Computed values

formula  case  method  remark  result
a-InGaZnO (In:Ga:Zn = 5:1:6)  O atom (neighbours Zn at 1.85 Å (which has 3 O), Ga at 1.85 Å (4 O), Zn at 2.00 Å (4 O), Zn at 2.40 Å (4 O); 3.93 Å from the defect) at an O vacancy (charge +2; the missing O was bonded to 1 In and 3 Zn; nearest metals Zn at 2.2 Å, In at 2.3 Å, Zn at 2.3 Å, Zn at 2.9 Å and Zn at 3.7 Å), smeared by 1 eV, energy axis anchored to the peak position measured for ZnO  r²SCAN with half a core hole  not checked against measurements; a learned potential made the glass; includes a lasting rearrangement of the glass  σ_peak (O K-edge absorption, 1st of 3 peaks) 1.20 Mb; absolute height of the 2nd of 3 peaks in the oxygen K-edge absorption spectrum 1.18 Mb; O K-edge NEXAFS cross section at the 3rd of 3 maxima 0.52 Mb
a-In-Ga-O (cation ratio In:Ga = 1:1)  Ga atom (bonded to 5 O; 3.94 Å from the defect) at an O vacancy with one H 3.2 Å away (charge -1; as H on metal; the missing O was bonded to 1 In and 2 Ga; the metals nearest to the vacant site are In at 1.7 Å, Ga at 1.7 Å, Ga at 2.2 Å, Ga at 2.6 Å and Ga at 3.5 Å)  HSE06 on r²SCAN geometries  such values missed their lab check; a learned potential made the glass; metals trap two of the electrons, and in HSE06 such forms are almost never as stable as charge +1; includes a lasting rearrangement of the glass  ⁷¹Ga NMR quadrupolar coupling parameter C_Q 6.1 MHz
amorphous Ga-Zn oxide (Ga:Zn = 1:2)  Ga atom (bonded to 4 O; 2.62 Å from the defect) at interstitial H (charge +1; as a hydroxyl; nearest metals Zn at 2.4 Å, Zn at 2.4 Å, Zn at 2.4 Å, Ga at 2.6 Å and Zn at 2.8 Å)  r2SCAN  such values missed their lab check; a learned potential made the glass; includes a lasting rearrangement of the glass  ⁷¹Ga NMR quadrupolar coupling parameter C_Q 9.7 MHz; quadrupolar asymmetry parameter η_Q 0.47
AlN (aluminium nitride)  Be–Y complex (Be_Al–Y_Al), defect charge 0, electron spin 1/2, point symmetry ~C1  HSE06  -  sum of Al atomic spin populations 0.01 electrons; sum of Be atomic spin populations -0.01 electrons; sum of N atomic spin populations 0.94 electrons; sum of Y atomic spin populations 0.06 electrons
substitutional Au on the Ru site in amorphous Ru50Ti50  average over sites  r2SCAN  a learned potential made the glass  electrons lost by Au according to Bader charge analysis -1.33 e; V_Bader(Au) 21.7 Å^3; local moment on the Au atom 0 μ_B; nearest-neighbor distance of Au 2.63 Å
4H-carborundum  Mg–C complex (Mg_Si–C_i), 4H polytype, charge -1, spin 1/2, on the quasi-cubic site of Si, about Cs symmetry, nucleus: Si with 4 C at 1.82 to 1.91 Å, 3.28 Å from the atom with the most spin, mean of 2 alike  DD-PBE0 on HSE06 geometries  -  integrated spin magnetization in the atom's Voronoi volume 0.006 electrons
bare Mo(110)  C atom (bonded to 2 H, N and C; one of 2 alike) of intact adsorbed SiH3(NEt2), coverage 0.89 per nm²  RPBE ΔSCF on r²SCAN+rVV10 geometries  not checked against measurements; at best metastable, as a reacted form is lower  core-level C 1s binding-energy shift (relative to C bonded to 2 H, N and C in gaseous SiH3(NEt2), after adding the adsorbate-free surface's work function) -1.37 eV
amorphous HfO2 with 6.7 F per nm²  C atom (bonded to 2 H, C and Al, and to Hf of the surface) of intact adsorbed AlEt3, coverage 0.84 per nm²  r²SCAN on r²SCAN+rVV10 geometries  one small patch, and a learned potential made the glass; the surface is metastable, as it has a lower form  Q_Bader of C (ground state) -0.66 e; q_Bader(C) with the core hole (hole charge included) -1.33 e; change in adsorbate Bader electron population from the ground state to the core-hole state (overestimates electron transfer) 0.16